Q: What does HSE06 hybrid DFT give for a complex of a missing Zn atom and an interstitial H atom in ZnO (charge +1, spin 1, about Cs symmetry, nucleus: Zn with 4 O at 1.94 to 2.01 Å, 2.01 Å from the atom with the most spin, mean of 2 alike, the lower in isotropic coupling's size of 2 such)?
A: The zinc-67 nuclear quadrupole coupling constant (NQCC) is 17.5 MHz, the nuclear quadrupole coupling asymmetry η is 0.28, the site spin magnetisation (Voronoi-cell integration) is 0.005 electrons, the local s-channel spin population (PAW-sphere projection) is -0.005 electrons, the p-projected spin magnetization within the atom's PAW sphere is -0.006 electrons and the integrated d spin density inside the atomic PAW sphere is 0.017 electrons.

Q: What does DD-PBE0 on HSE06 geometries give for a complex of a Ga-on-Zn antisite defect and a native O interstitial in InGaZnO₄ (P2/m) (Ga and Zn ordered in rows, charge 0, spin 1/2, about C1 symmetry, nucleus: Zn with 6 O at 2.00 to 2.29 Å, 2.29 Å from the atom with the most spin) (remark: this charge is never the stable one)?
A: The zinc-67 nuclear quadrupole coupling constant (NQCC) is -8.55 MHz and the site spin magnetisation (Voronoi-cell integration) is 0.014 electrons.

Task: estimate the PBEsol on HSE06 geometries result for a complex of Ge on a lattice site and Zn on a lattice site in Si (charge +1, spin 3/2, about C3v symmetry, nucleus: Zn with 3 Si at 2.44 to 2.45 Å and 1 Ge at 2.49 Å, part of the defect and with the most spin) (remark: the ground state is unsure; probably depends on the cell's size; sensitive to the k-mesh).
Answer: zinc-67 nuclear quadrupole coupling constant (NQCC) 5.22 MHz and site spin magnetisation (Voronoi-cell integration) 0.241 electrons

Q: What does r2SCAN on HSE06 geometries give for Zn on Si's site in α-quartz SiO2 (P3221) (charge -1, spin 1/2, about C2 symmetry, nucleus: Zn with 4 O at 1.84 to 1.86 Å, part of the defect, 1.84 Å from the atom with the most spin)?
A: The zinc-67 nuclear quadrupole coupling constant (NQCC) is -23.6 MHz and the site spin magnetisation (Voronoi-cell integration) is 0.165 electrons.

Q: What does r2SCAN on HSE06 geometries give for Zn on Ga's site in beta-Ga2O3 (C2/m) (charge +1, spin 1, on the Ga site with 4 O at a mean 1.84 Å, about Cs symmetry, nucleus: Zn with 4 O at 1.85 to 2.01 Å, part of the defect, 2.01 Å from the atom with the most spin)?
A: The zinc-67 nuclear quadrupole coupling constant (NQCC) is -28.4 MHz and the site spin magnetisation (Voronoi-cell integration) is 0.020 electrons.